Calculated properties

r2SCAN + T-matrix and Boltzmann transport gives B on Zn's site in ZnInGaO4 (R3m) (ordered model, charge +1, no free-carrier scattering, 1e20 defects/cm³) (remark: this method missed its lab check on dopants that give free carriers; the defect's scattering is probably a little low; the real, disordered material conducts heat much less well) a mean phonon-defect scattering rate from the force-constant change alone (1 THz) of 0.48 ns⁻¹ and a mean phonon-defect scattering rate from the force-constant change alone (1.5 THz) of 4.3 ns⁻¹.